{"compound": "Si–Ge bond oxidation in Si(GeH₃)(OH)₂-GeH₃ (SiGe model cluster) by aqueous HO₂⁻", "system": "2 further explicit waters, etchant at 1 mol/L, multistep oxidation", "method": "ωB97M-V/SMD//B3LYP-D4", "remark": "this method missed its lab check", "Gibbs energy of the reactant complex relative to the separated reactants (25 °C) [kJ/mol]": -4.8, "Gibbs energy of the intermediate relative to the separated reactants (adduct, 25 °C) [kJ/mol]": -6.4, "Gibbs energy of the second transition state relative to the separated reactants (Ge-O forms, Si-Ge breaks, O-O breaks and H transfer, 25 °C) [kJ/mol]": 14.5, "Gibbs energy of the product complex relative to the separated reactants (25 °C) [kJ/mol]": -472.8}
{"compound": "(1̄11) crystal plane of beta-phase ZrF₄, as a surface", "system": "reaction ZrI* + F* + SiI4(g) → ZrI2* + SiFI3(g) at a top Zr atom (originally bonded to 6 F), 1.80 nm² cell", "method": "ωB97M-V//r2SCAN+rVV10", "remark": "not checked against measurements", "reaction energy of the ligand's uptake [eV]": 0.28}
{"compound": "amorphous InGaZnO₄ surface carrying 6.9 × 10¹⁴ OH/cm²", "system": "band of the O-H stretch of hydrogen-bonded OH bonded to Ga and Hf (one mode per cell) at the reacting site after the step O-HfCl3* + H2O → O-HfCl2(OH)* + HCl (earlier: HfCl4 binds at O-H and loses Cl as HCl), 1.2 nm² cell", "method": "r2SCAN+rVV10", "remark": "one small patch, and a learned potential made the glass; other bonds also changed, which the equation doesn't show; the product may have lower forms", "mean length of the stretching bonds [Å]": 0.974, "Cartesian force constant between the bond's two atoms (along the bond) [eV/Å²]": 43.6, "hydrogen-bond length from H to O [Å]": 1.89}
{"compound": "non-crystalline In-Ga oxide of metal composition In:Ga = 1:5", "system": "O atom (bonded to 1 In and 2 Ga at 1.81 to 2.13 Å), defect-free, quenched sample 4", "method": "r²SCAN", "remark": "such values missed their lab check; a learned potential made the glass", "quadrupole coupling C_Q of ¹⁷O [MHz]": 4.73, "field-gradient asymmetry η": 0.81}
{"compound": "α-Al2O3", "space_group": "R-3c", "system": "Be on Al's site, charge 0, spin 1/2, about C1 symmetry, nucleus: Al with 6 O at 1.85 to 1.97 Å, 3.35 Å from the atom with the most spin", "method": "PBEsol on HSE06 geometries", "remark": "the isotropic part lacks core polarization", "isotropic ²⁷Al hyperfine coupling a [MHz]": -5.20, "axial ²⁷Al hyperfine coupling b (A∥ = a + 2b) [MHz]": 0.48}
{"compound": "4H-SiC", "system": "C_Si–B_Si center, 4H polytype, charge 0, C1 symmetry", "method": "RPBE at r2SCAN's lattice", "remark": "further local modes may be missing", "bond length C-C (the shortest at the defect) [Å]": 1.576, "mean distance from B to 3 C neighbours (for the defect's B) [Å]": 1.646}
{"compound": "diamond cubic Si", "space_group": "Fd-3m", "system": "interstitial B, charge -1, no free-carrier scattering", "method": "r2SCAN + T-matrix and Boltzmann transport", "remark": "this method missed its lab check on dopants that give free carriers; rough, as it's largely extrapolated to long waves; rough, as its electronic state depends on the k-points", "lattice thermal conductivity at 300 K (1e21 defects/cm³) [W/(m K)]": 26.0}
{"compound": "the aqueous cleavage of the W-O bond of WO2(OH)-OWO2OH (a cluster model of WO3) by F⁻", "system": "6 further explicit waters, etchant at 1 mol/L, a path on which the metal first binds the new group", "method": "B3LYP-D4/C-PCM", "remark": "this method missed its lab check; the metal has fewer neighbors than in many solids, so may react far more easily than its film; the metal may hold too few waters; ωB97M-V's barriers on metals are below measured ones; forms with a further bridge, which can be much lower, were left out", "Gibbs energy rise at 25 °C (between the two points that set ωB97M-V's barrier) [kJ/mol]": 43.8}
{"compound": "zinc-blende GaAs", "system": "Cu_Ga–B_Ga center, charge -2, atom: B with 4 As at 2.14 to 2.18 Å, part of the defect", "method": "r2SCAN ΔSCF", "remark": "such values missed their lab check, which had only other elements; one k-point can split like atoms by about 0.3 eV", "core-level B 1s binding-energy shift (relative to B on Ga's site at charge 0) [eV]": -0.60, "initial-state part of the B 1s shift (relative to B on Ga's site at charge 0) [eV]": -0.60, "final-state (screening) part of the B 1s shift (relative to B on Ga's site at charge 0) [eV]": 0.00}
{"compound": "glassy Ga₂O₃", "system": "Ga atom (bonded to 4 O at 1.82 to 1.88 Å), defect-free, quenched sample 8", "method": "HSE06 on r2SCAN geometries", "remark": "such values missed their lab check; a learned potential made the glass", "quadrupole coupling C_Q of ⁷¹Ga [MHz]": 12.0}
{"compound": "(111) surface of TiN with a full NH overlayer where the next nitrogen layer would lie", "system": "N atom (in C8H24N4Ta; bonded to 2 C and Ta; accepting an H bond from N; one of 4 alike) of the adsorbed product of the step N-H* + Ta(NMe2)5 → N-Ta(NMe2)4* + HNMe2, coverage 1.08 per nm²", "method": "r2SCAN ΔSCF on r2SCAN+rVV10 geometries", "remark": "its lab check passed, but had no case like this; an idealized termination; the product may have lower forms", "initial-state part of the N 1s shift (relative to the substrate's own line) [eV]": -0.32}
{"compound": "monoclinic HfO2", "space_group": "P21/c", "system": "Sc on Hf's site next to Ta on Hf's site, in its lowest form at each charge", "method": "r²SCAN", "remark": "not checked against measurements", "relaxation volume (charge -1, Fermi level at the valence band top) [Å³]": -0.3, "relaxation volume (charge -1, Fermi level at the conduction band bottom) [Å³]": -1.2}